* amorphous InGaZnO4 (cooled at 270 K/ps), O atom (bonded to 1 In and 3 Ga; 2.94 Å from the defect) at interstitial H (charge -1; as H on metal; nearest metals Ga at 1.7 Å, In at 2.3 Å, Ga at 2.5 Å, Ga at 2.6 Å and Zn at 3.1 Å): LAK on r²SCAN geometries (remark: such values missed their lab check; a learned potential made the glass; usually not the lowest form at this charge) nuclear quadrupole coupling constant C_Q of ¹⁷O 3.23 MHz